First-principles data

full-Heusler LiPd2Ge
functional: LDA
electronic density of states near the Fermi level (within about 0.4 eV): 0.449 states/eV per atom

GaAl6N7 (R3m)
functional: PBEsol
elastic modulus C13: 82.87 GPa
elastic modulus C33: 434.3 GPa
elastic modulus C44: 100.9 GPa
VRH Poisson's ratio: 0.255
Vickers hardness HV from an empirical formula: 17.69 GPa

fcc Ca (Fm-3m, cubic), (110) facet, 5.8-Å-thick slab
functional: PBEsol
surface energy: 0.6 J/m²

AlGaSb2 (P3m1, trigonal)
functional: PBEsol
remark: doubtful: it includes the strain energy of another functional's geometry
alloy formation enthalpy from the P63mc parent compounds AlSb and GaSb: 3.068 meV atom⁻¹

LiIO3 (P6_3, hexagonal)
functional: MACE-MPA-0 (machine-learned potential)
heat of formation: -1.2 eV/atom
measured: formation enthalpy -1.0434 eV/atom (298 K)

HgZnTe2 (R3m), (11-20) surface, 4.5 Å film
functional: PBE
surface energy: 0.1 J/m²

Cd2Zn2Se3S (Fmm2)
functional: Stillinger-Weber (force field)
Voigt–Reuss–Hill shear modulus: 32.65 GPa
Young's modulus (Voigt–Reuss–Hill average): 83.85 GPa
highest Γ-point phonon frequency of the simulation cell: 415.4 cm^-1
alloy formation enthalpy from the P-4m2 parent compounds CdZnS2 and CdZnSe2: 3.603 meV atom⁻¹
VRH Poisson's ratio: 0.284
longitudinal sound speed in the polycrystalline material: 4.512 km/s

SnSi5Ge6 (Cm, monoclinic), Sn_Si^0 (site 4 of 5), 36-atom cell, μi = μi(pure element)
functional: PET-OMat-S (machine-learned potential)
defect formation enthalpy ΔHf: 0.2 eV

MgCaZnO3 (P3m1, trigonal), V_Zn^0, 24-atom cell, μi = μi(pure element)
functional: PBE
remark: doubtful: it includes the strain energy of another functional's geometry
defect formation enthalpy ΔHf: 5.4 eV

Ga5AlP2As4 (Pm)
functional: PBEsol
a-axis length: 6.845 Å
length of lattice vector b: 3.953 Å
c-axis length: 9.676 Å

RhAl3 (P4/mmm, tetragonal), (110) facet, 8.0-Å-thick slab
functional: WC
work function φ: 4.4 eV

delafossite PdCoO2, (11-20) facet, 4.2-Å-thick slab
functional: PET-MAD-S 1.6 (machine-learned potential)
surface energy: 2.0 J/m²

Ba2Si3Ge (Imm2, orthorhombic)
functional: PBEsol
mass density: 4.701 g cm⁻³
⟨dNN⟩: 2.685 Å
a-axis length: 4.558 Å
length of lattice vector b: 4.707 Å
c-axis length: 14.21 Å
mean nearest-neighbour (NN) distance of germanium for a coordination number of 3: 2.568 Å

LaFeSi (P4/nmm)
functional: r2SCAN
electronic density of states near the Fermi level (within about 0.4 eV): 0.819 states/eV per atom

CaCd2As2 (P-3m1), (11-20) surface, 4.5 Å film
functional: HSE06@PBE
computed bandgap energy: 1.6 eV

Ga2TeSe, sheet
functional: r2SCAN+D3(BJ)
remark: doubtful
conduction band minimum below the vacuum level: 3.6 eV